Q: What does PBEsol+DMFT give for BaCaRu2O8 (P-1, no. 2)?
A: The largest screened d-shell local moment in the paramagnetic phase is 1.291 μB and the max. d-shell μ_inst is 1.960 μB.

Task: estimate the PBEsol+DMFT result for Sr2RhGa6 (P-3m1, no. 164).
Answer: largest screened d-shell local moment in the paramagnetic phase 0.037 μB, max. d-shell μ_inst 1.160 μB and quasiparticle mass enhancement factor m*/m_b 1.021